DFT results

Formula & Case & Functional & Remark & Result \\
\hline
gaseous SnClBr & name: bromochlorotin & PBE0-D3(BJ)//ωB97X-D3(BJ) & not checked against measurements & first vertical ionization energy 9.78 eV; adiabatic ionization energy 9.60 eV; vertical EA 1.44 eV; adiabatic electron affinity EA_ad 1.67 eV; vertical detachment energy (VDE) of the anion 1.79 eV \\
AlH2(CH2CHCH2)* → AlH(CH2CHCH2)* + H* on Al/Rh-terminated RhAl(110) & - & r²SCAN+rVV10//rev-vdW-DF2 & the same calculation in rev-vdW-DF2 missed its lab check & activation energy from the adsorbed reactant 0.03 eV; Ea,app (from the gas-phase reactant) -3.63 eV \\